α-aluminium oxide, bismuth atom occupying an aluminum lattice site, charge +1, spin 1/2, about C3 symmetry, nucleus: Al with 6 O at 1.84 to 1.98 Å, 3.23 Å from the atom with the most spin, mean of 3 alike
functional: DD-PBE0 on HSE06 geometries
quadrupole coupling constant CQ(²⁷Al): 3.24 MHz
integrated spin magnetization in the atom's Voronoi volume: -0.001 electrons

2H-aluminum nitride, magnesium atom occupying an aluminum lattice site neighboring a carbon atom occupying a nitrogen lattice site, charge -1, spin 1/2, about C3v symmetry, nucleus: Al with 4 N at 1.90 to 1.93 Å, 2.82 Å from the atom with the most spin
functional: r²SCAN on HSE06 geometries
quadrupole coupling constant CQ(²⁷Al): 3.95 MHz
integrated spin magnetization in the atom's Voronoi volume: 0.004 electrons

ordered Hf0.5Zr0.5O2 (Pc), silicon atom occupying a hafnium lattice site neighboring an aluminum atom occupying a zirconium lattice site, polar orthorhombic phase, Hf and Zr in alternate (001) planes, charge 0, spin 1/2, about C1 symmetry, nucleus: Al with 6 O at 1.91 to 2.12 Å, part of the defect, 4.34 Å from the atom with the most spin
functional: r²SCAN on HSE06 geometries
remark: a lower, rearranged state exists
quadrupole coupling constant CQ(²⁷Al): 3.14 MHz
integrated spin magnetization in the atom's Voronoi volume: 0.000 electrons

m-zirconium oxide, aluminum atom occupying a zirconium lattice site neighboring an aluminum atom occupying a zirconium lattice site, charge -1, spin 1/2, about C1 symmetry, nucleus: Al with 6 O at 1.88 to 2.01 Å, part of the defect, 1.92 Å from the atom with the most spin
functional: PBEsol on HSE06 geometries
remark: this charge is never the stable one
quadrupole coupling constant CQ(²⁷Al): 3.38 MHz
integrated spin magnetization in the atom's Voronoi volume: -0.006 electrons

ferroelectric orthorhombic hafnium dioxide, tantalum atom occupying a hafnium lattice site neighboring an aluminum atom occupying a hafnium lattice site, charge +1, spin 1/2, about C1 symmetry, nucleus: Al with 6 O at 1.91 to 1.99 Å, part of the defect, 1.95 Å from the atom with the most spin
functional: r²SCAN on HSE06 geometries
remark: the electron may be partly the host's own
quadrupole coupling constant CQ(²⁷Al): 3.04 MHz
integrated spin magnetization in the atom's Voronoi volume: -0.009 electrons

wurtzite gallium(III) nitride, boron atom occupying a gallium lattice site neighboring an aluminum atom occupying a gallium lattice site, charge +1, spin 1/2, about Cs symmetry, nucleus: Al with 4 N at 1.88 to 1.89 Å, part of the defect, 1.89 Å from the atom with the most spin
functional: PBEsol on HSE06 geometries
quadrupole coupling constant CQ(²⁷Al): 3.64 MHz
integrated spin magnetization in the atom's Voronoi volume: 0.001 electrons

sinoite (disilicon dinitride oxide), oxygen antisite on the nitrogen site neighboring an aluminum atom occupying a silicon lattice site, charge -1, spin 1/2, about C1 symmetry, nucleus: Al with 2 O at 1.71 to 1.74 Å and 2 N at 1.83 to 1.84 Å, part of the defect, 3.65 Å from the atom with the most spin
functional: PBEsol on HSE06 geometries
remark: this charge is never the stable one; the sign means little, as η is near 1
quadrupole coupling constant CQ(²⁷Al): -2.96 MHz

α-quartz GeO2 (P3121), Al on Ge's site next to P on Ge's site, charge +1, spin 1/2, about C1 symmetry, nucleus: Al with 4 O at 1.69 to 1.85 Å, part of the defect, 1.85 Å from the atom with the most spin
functional: HSE06
remark: HSE06, which gave the structure, may spread the hole too far; the sign means little, as η is near 1
quadrupole coupling constant CQ(²⁷Al): -13.3 MHz
asymmetry parameter of the electric-field-gradient (EFG) tensor: 0.92

beta-silicon nitride (P63/m), silicon antisite on the nitrogen site neighboring an aluminum atom occupying a silicon lattice site, charge +1, spin 1/2, on the N site with 3 Si at a mean 1.73 Å, about C1 symmetry, nucleus: Al with 3 N at 1.77 to 1.79 Å and 1 Si at 2.49 Å, part of the defect, 2.49 Å from the atom with the most spin
functional: PBEsol on HSE06 geometries
remark: this charge is never the stable one
quadrupole coupling constant CQ(²⁷Al): 23.2 MHz
integrated spin magnetization in the atom's Voronoi volume: 0.088 electrons